Simulation summary

D019 Ti3Al, Cu(Al) center, on 1 of 12 sublattice sites by DFT-PBEsol (remark: doubtful) → substitution energy 1.35 eV
monoclinic ordered In0.375Ga0.25Al0.375As (space group Cm), S(As) center (site 4 of 8), on 1 of 24 sublattice sites by DFT (LDA) (remark: doubtful: it includes the strain energy of another functional's geometry) → substitution energy -0.11 eV
monoclinic ordered In0.25Al0.75As0.75Sb0.25 (space group Pm), Zn(Al) center (next to 4 As), on 1 of 12 sublattice sites by PET-OMat-S (machine-learned potential) → substitution energy 0.63 eV
2H-NbSe2 (space group P6_3/mmc), I(Se) center, on 1 of 16 sublattice sites by MS0 (remark: doubtful: it includes the strain energy of another functional's geometry) → substitution energy -0.11 eV